{"formula": "low-density amorphous InGaZnO4 (4.75 g/cm³)", "case": "O atom (neighbours Zn at 1.98 Å (which has 4 O), Zn at 1.98 Å (4 O), In at 2.05 Å (4 O); 2.66 Å from the defect) at interstitial H (charge -1; as H on metal; nearest metals Ga at 1.6 Å, In at 2.3 Å, Zn at 2.7 Å, Ga at 3.0 Å and Ga at 3.0 Å)", "xc": "r²SCAN", "remark": "not checked against measurements; a learned potential made the glass; usually not the lowest form at this charge; includes a lasting rearrangement of the glass; without the cell's charged background, about 0.2 eV higher per unit of positive charge; with the core hole its sign may differ", "initial-state O 1s binding-energy shift (relative to its element's mean in the defect-free film) [eV]": -0.72, "initial-state O 1s binding-energy shift (relative to the same atom without the defect) [eV]": -1.25}